{"compound": "Ti2Ge", "space_group": "I4/mmm", "system": "Pb_Ge defect, 1 of 10 replaced", "method": "rVV10", "density of states within about 0.4 eV of the Fermi energy [states/eV per atom]": 0.986}
{"compound": "V3Se", "space_group": "Pm-3n", "method": "AM05", "volume per atom [A^3/atom]": 12.6}
{"compound": "(001) Zr2O surface", "space_group": "P4_2/mnm", "system": "thickness t = 9.8 Å", "method": "PBEsol", "workfunction [eV]": 3.36}
{"compound": "tantalum(IV) sulfide", "space_group": "R-3m", "method": "r2SCAN+rVV10", "unit cell dimension a [Å]": 3.365, "cell length c [Å]": 36.09, "lab value": "a = 3.34, c = 35.94 Å (delta)"}
{"compound": "ScNi", "space_group": "Pm-3m", "method": "PBEsol", "density of states within about 0.2 eV of the Fermi energy [states/eV per atom]": 0.657, "Fermi velocity averaged over the Fermi surface [10⁵ m/s]": 5.994}
{"compound": "Bi2Ge2O7", "space_group": "C2/m", "method": "SG4", "computed E_gap [eV]": 1.98}
{"compound": "Ti3MnRh2", "space_group": "P4/mmm", "system": "neutral Ti vacancy (8-fold site), 24-atom cell, from the pure elements", "method": "MACE-MPA-0 (machine-learned potential)", "defect formation enthalpy ΔHf [eV]": 2.33}
{"compound": "KFeAgF6", "space_group": "C2", "method": "PBEsol", "VRH shear modulus G [GPa]": 10.27, "Young's modulus E in the Hill approximation [GPa]": 27.05, "highest spin moment of any atom [Bohr magnetons]": 3.511, "Poisson's ratio (Voigt–Reuss–Hill average)": 0.317, "aggregate compressional wave velocity VP [km s⁻¹]": 3.321, "polycrystalline shear wave velocity [km s⁻¹]": 1.718}
{"compound": "Ti3SiGe2", "space_group": "P6_3/mmc", "method": "r2SCAN", "unit cell dimension a [Å]": 3.572, "cell length c [Å]": 18.68}
{"compound": "Pt3Si", "space_group": "Pnma", "system": "Cu_Pt defect (site 2 of 2), 1 of 24 replaced", "method": "HSE12s", "density of states within about 0.4 eV of the Fermi energy [states/eV per atom]": 0.226}
{"compound": "GeSi7", "space_group": "Pmma", "system": "Al_Si defect (site 4 of 5), 1 of 28 replaced", "method": "PBEsol", "remark": "doubtful", "substitution energy E_sub [eV]": 0.85}
{"compound": "(100) TaNbC2 surface", "space_group": "P4/nmm", "system": "thickness t = 4.7 Å", "method": "r2SCAN", "density of states within about 0.2 eV of the Fermi energy [states/eV per atom]": 0.618}